Calculated properties

NaAlSi (P4/nmm) was studied in r2SCAN, where its density of states within about 0.4 eV of the Fermi energy equals 0.107 states/eV per atom.
Within PBE, a Fe atom occupying a Ni lattice site (FeNi) (site 5 of 5) in Pt3Ni5Si8 (platinum nickel silicide) (Pm, no. 6) (substitution level 1/10) is found to have a density of states within about 0.4 eV of the Fermi energy of 0.294 states/eV per atom.
Within PBE, AlIn2N2As (Pm, no. 6) is found to have a density of states within about 0.4 eV of the Fermi energy of 0.110 states/eV per atom.
Within r2SCAN, Ge substituting for Si (next to 5 Si and 5 W) in W3MoSi8 (Pmmm) (1 in 16) is found to have a density of states within about 0.4 eV of the Fermi energy of 0.111 states/eV per atom.
BiSbTe3 (C2/m, no. 12) was studied in LDA, where its density of states within about 0.4 eV of the Fermi energy equals 0.235 states/eV per atom.
Within r2SCAN, Co2ZrSi2 (cobalt zirconium silicide) (Fmmm, no. 69) is found to have a density of states within about 0.4 eV of the Fermi energy of 0.480 states/eV per atom.
Co2PtPdSi4 (cobalt platinum palladium silicide) (Pm, no. 6) was studied in PBE, where its density of states within about 0.4 eV of the Fermi energy equals 0.275 states/eV per atom.
CoNi3Si4 (cobalt nickel silicide) (Pm, no. 6) was studied in AM05, where its density of states within about 0.4 eV of the Fermi energy equals 0.289 states/eV per atom.
A B atom occupying a Si lattice site (BSi) (site 9 of 9) in SnSi3 (tin silicide) (P1, no. 1) (substitution level 1/18) was studied in PBE, where its density of states within about 0.4 eV of the Fermi energy equals 0.092 states/eV per atom.
Within LDA, Na3In (I4/mmm) is found to have a density of states within about 0.4 eV of the Fermi energy of 0.484 states/eV per atom.
Fe2Co3Cu3 (P4mm) was studied in r2SCAN, where its density of states within about 0.4 eV of the Fermi energy equals 0.663 states/eV per atom, its degree of spin polarisation around EF equals -60.44 % and its largest single-site spin moment (m_max) equals 2.955 μ_B.
Zr3MoC4 (R-3m) was studied in TPSS, where its density of states within about 0.4 eV of the Fermi energy equals 0.269 states/eV per atom.
A Bi atom occupying a Te lattice site (BiTe) (next to 2 Mo and 1 Re) in ReMoS2Te2 (Imm2, no. 44) (dopant: Bi, 25%) was studied in LAK (remark: doubtful: the average over energy may be far from the value at the Fermi level itself, and can even change the other way), where its density of states within about 0.4 eV of the Fermi energy equals 0.284 states/eV per atom.
As substituting for Ge in CGeSi6 (P3m1) (1 in 4) was studied in PBEsol, where its density of states within about 0.4 eV of the Fermi energy equals 0.139 states/eV per atom.
Within r2SCAN, a neutral Ni vacancy (VNi) in tetrataenite (FeNi) (32 atoms per supercell) is found to have a density of states within about 0.4 eV of the Fermi energy of 0.634 states/eV per atom, a degree of spin polarisation around EF of -59.21 %, a cell spin magnetic moment of 56.49 μ_B and a largest single-site spin moment (m_max) of 2.993 μ_B.
A Ni atom occupying a Cu lattice site (NiCu) in Cu2TlTe2 (copper thallium telluride) (I4/mmm, no. 139) (dopant: Ni, 10%) was studied in PBE, where its density of states within about 0.4 eV of the Fermi energy equals 0.369 states/eV per atom.